DFT results

Calculations on Cs2Ge3Te5(010) in No. 12 (6.5 Å thick) with AM05 (remark: doubtful: it includes the strain energy of another functional's geometry) yield a surface energy per unit area of 0.22 J/m2. With PBEsol, we obtain for AlIrTcTa(110) in No. 216 (10.9 Å thick) a surface energy per unit area of 2.90 J/m2. With MACE-MPA-0 (machine-learned potential), we obtain for the (010) surface of HfTiNiSi3 in Amm2 (5.6 Å film) a surface energy per unit area of 1.88 J/m2. With SevenNet-0+D3(BJ) (machine-learned potential), we obtain for the (010) surface of SrMg2O3 in Immm (6.2 Å film) a surface energy per unit area of 1.23 J/m2. With r²SCAN, we obtain for Al6Cu7(10-11) in No. 166 (8.3 Å thick) a surface energy per unit area of 1.33 J/m2. Calculations on GaAu2Zr(110) in No. 225 (9.3 Å thick) with PBEsol+SOC yield a surface energy per unit area of 1.23 J/m2. Calculations on the (101) surface of HfGeO4 in I41/a (13.2 Å film) with r2SCAN+rVV10 yield a surface energy per unit area of 2.05 J/m2. With MS1, we obtain for the (001) surface of V6Mo2Mn in C2/m (18.9 Å film) (remark: doubtful: it includes the strain energy of another functional's geometry) a surface energy per unit area of 3.24 J/m2.